At the HISS+SOC level, BeGaAlTe4 [I-4] (+1.6% biaxial strain in the (001) plane) (remark: without LO-TO splitting) shows a highest-frequency Γ mode without LO–TO splitting of 450 cm^-1.

At the HSE06 hybrid DFT level, mercury(II) sulfide [Fm-3m] (on the lattice of PbS) shows a density of states N(E) averaged over approximately EF ± 0.2 eV of 0.484 states/eV per atom and a Fermi-surface average of vF of 3.789 10⁵ m/s.

According to DFT (PBEsol), RbGaO2 [I-42d] (remark: without LO-TO splitting) has a highest-frequency Γ mode without LO–TO splitting of 760 cm^-1.

At the r2SCAN meta-GGA level, Ba4Zn3HgAs4 [P1] shows a formation energy per atom of -0.91 eV atom⁻¹.

According to DFT-LDA, TaRuAl [I4mm] has a formation energy per atom of -0.43 eV atom⁻¹.

At the HSE06 hybrid DFT level, Cs2AuCl [R3m] shows a volumetric mass density of 4.390 g/cc, an average distance from each atom to its closest neighbor of 3.586 Å, a cell length a of 4.959 Å, a c-axis length of 26.54 Å and a mean distance between the chlorine site and the 6 closest atoms of 3.557 Å.

According to DFT (PBEsol), MgCd2S3 [I-4m2] (+1% uniaxial strain along [001]) (remark: without LO-TO splitting) has a highest-frequency Γ mode without LO–TO splitting of 349 cm^-1.

At the r2SCAN meta-GGA level, NaS2F2 [C2/m] shows a computed electronic band gap of 0.00 eV.